Simulation summary

| Formula | Space group | System | Functional | Result |
|---|---|---|---|---|
| WMoSi4 | P4/mmm | - | GGA-PBE | near-Fermi-level density of states (DOS, window half-width ≈ 0.2 eV) 0.081 states/eV per atom |
| BaCu2As2 | I4/mmm | (100) surface, 4.2 Å film | GGA-PBEsol | near-Fermi-level density of states (DOS, window half-width ≈ 0.2 eV) 0.483 states/eV per atom |
| NiCu | - | thin film exposing the (11-20) face, slab thickness ca. 7 Å, Miller indices {110} in the underlying cubic lattice, Pt substitution at the outermost Cu positions | r²SCAN | near-Fermi-level density of states (DOS, window half-width ≈ 0.2 eV) 0.869 states/eV per atom; near-E_F spin polarization -64.65 %; maximum local spin moment 0.851 μ_B |
| TiNiGa | P-62m | - | GGA-PBEsol | near-Fermi-level density of states (DOS, window half-width ≈ 0.2 eV) 0.603 states/eV per atom |